Computed values

formula; space group; system; functional; remark; result
C diffusion along the Σ3(112)[1-10] symmetric tilt GB in fcc Rh; -; -; DFT-r2SCAN; this method missed its lab check; "diffusion barrier of interstitial C along [1-10] 0.47 eV; diffusion barrier of interstitial C along [11-1] 1.83 eV"
the reaction NH* → H* + N* on Mo(321) precovered with 14.4 NH per nm²; -; 1.11 nm² cell; rev-vdW-DF2; "not checked against measurements; the layer rearranges into a higher form than its reference, and a lower one may exist; the search may have missed a lower arrangement of the layer"; ΔrE for separately adsorbed species -0.51 eV
wurtzite Al0.67Sc0.33N(0001) capacitor with Ru(0001) electrodes under short-circuit boundary conditions; -; 8 cation planes thick, ordered alloy with zigzag chains of the rarer cation, hcp Ru strained to fit the film, abrupt single-domain model, with 1 N added for each outermost cation at its top interface, polarized toward the top interface, at the interface that the polarization points away from; r2SCAN+rVV10; not checked against measurements; "interfacial Sc–Ru contact density (Sc in the film, Ru in the electrode) 13.3 per nm²; shortest distance from a film scandium atom to an electrode ruthenium atom 2.69 Å; mean contact distance between the film's scandium and the electrode's ruthenium atoms 3.12 Å"
amorphous Ga-Zn-O with Ga:Zn = 2:1; -; "O atom (bonded to 2 Ga and 1 Zn; 3.09 Å from the defect) at an O vacancy holding one H (charge +1; as H on metal; the missing O was bonded to 2 Ga and 1 Zn; nearest metals Ga at 1.7 Å, Zn at 2.0 Å, Ga at 2.5 Å, Zn at 2.9 Å and Ga at 3.1 Å)"; LAK on r2SCAN geometries; "such values missed their lab check; a learned potential made the glass; includes a lasting rearrangement of the glass"; ¹⁷O NMR quadrupolar coupling parameter C_Q 4.98 MHz
fluorinated monoclinic HfO2(001), with 7.6 bridging F per nm²; -; "surface Hf atom (bonded to 4 O and 2 F, and to F of the adsorbate; 1.1 Å below the adsorbate-free surface's top heavy atom; one of 2 alike) beside reacted hexafluorobutadiene (split into C4F5 (on Hf and O) and F (on Hf)), coverage 0.95 per nm²"; PBEsol ΔSCF on r2SCAN+rVV10 geometries; "its lab check passed, but had no case like this; one of several forms of this termination; the surface is metastable, as it has a lower form; other products may be lower; less sure for a transition metal in a compound"; ΔEB(Hf 4f7/2) relative to the substrate line 0.16 eV
OH-terminated amorphous InGaZnO4 (6.9 OH nm⁻²); -; "F atom (in F4W; bonded to W; accepting an H bond from O; one of 3 alike) of the adsorbed product of the step O-H* + O-WF5* → (O)2WF4* + HF (earlier: WF6 binds at O-H and loses F as HF), adsorbate coverage of 0.86 per nm²"; HSE06 ΔSCF on r2SCAN+rVV10 geometries; "not checked against measurements; one small patch, and a learned potential made the glass; the surface is metastable, as it has a lower form; the product may have lower forms"; F 1s core-level shift (CLS) from the line of F bound to W in gas-phase WF6 -3.45 eV
α-cristobalite SiO2(101) with 4.9 single silanols per nm²; -; "band of the symmetric Mo-Cl stretch of Cl bonded to Mo (mixed with the skeletal bend at Mo bonded to two Cl, N and two O; one mode per cell) at the reacting site after the step O-MoOCl3* + NH3 → O-MoOCl2(NH2)* + HCl (earlier: MoOCl4 binds at O-H and loses Cl as HCl), 1.6 nm² cell"; DFT-PBEsol; "not checked against measurements; the product may have lower forms; less sure, as it couples to atoms that were held"; infrared band strength per cell for out-of-plane polarisation 0.3 km/mol
hydroxyl-covered wurtzite-type ZnO(0001) bearing 5.6 bridge-bonded OH groups per square nanometer; -; C atom (bonded to 2 H, C and Zn, and to Zn of the surface) of intact adsorbed ZnEt2, adsorbate coverage of 0.92 per nm²; PBEsol ΔSCF on r2SCAN+rVV10 geometries; "its lab check passed, but had no case like this; the slab has an unscreened polarization field; the slab's own field lowers the top's lines by roughly 0.2 eV against the substrate's; at best metastable, as a reacted form is lower; a bond of the surface opens"; C 1s BE (vs. E_vac of the adsorbate-free surface, one-point calibration to experiment) 287.76 eV
cubic GaP; F-43m; Ni substituting for Ga at the Ga-core 60° perfect dislocation, Burgers vector 1/2⟨110⟩, line along ⟨110⟩, glide plane (111), core structure: glide set, with a 5/7 ring and a single period, one defect per 15.4 Å of line; DFT-r2SCAN; not checked against measurements; "charge transition level ε(0/-1) at the dislocation core, relative to the bulk VBM 0.76 eV; charge transition level ε(-1/-2) at the dislocation core, relative to the bulk VBM 0.93 eV; charge transition level ε(0/-1) in the bulk, relative to the VBM 0.47 eV; charge transition level ε(-1/-2) in the bulk, relative to the VBM 1.31 eV"
hydrogenated amorphous carbon with 36 atomic percent hydrogen (simulated as C96H54); -; reaction C=C + NH3 → C(NH2)-CH of one molecule with one C=C bond, at one 1.35 Å bond picked as typical, with the attacked C bonded to 3 C, and the double bond's other C to 1 H and 2 C at angles of 120° and 124° to the bond, in the product; r2SCAN+rVV10; the glass is a bond-switching model; "net atomic charge on the attacked C (Bader) 0.37 e; Bader charge of the other carbon atom of the double bond 0.05 e; net Bader charge on the reacting molecule's N -1.14 e; Bader charge of the transferred hydrogen 0.00 e"
migration of Si atoms along the symmetric Σ7 [-111] tilt grain boundary on the (321) plane in fcc Ir; -; -; DFT-r2SCAN; this method missed its lab check; "activation enthalpy of diffusion in the [-111] direction, including any defect formation enthalpy 2.39 eV; activation enthalpy of diffusion in the [1-45] direction, including any defect formation enthalpy 2.51 eV; minimum activation energy over directions, referenced to bulk diffusion -0.83 eV; ΔQ + E_seg for the direction of lowest activation energy, with ΔQ = Qgb − Q_bulk -1.74 eV"
zircon-type HfSiO4; -; germanium interstitial defect, in the lowest-energy configuration along its migration path; DFT-PBEsol; "depends on the cell's size; a rival form or path lies close; not checked against measurements"; "Ω_rel for q = +4 with EF at the valence-band maximum 15.7 Å3; V_rel (q = +4, EF = CBM) 30.3 Å3"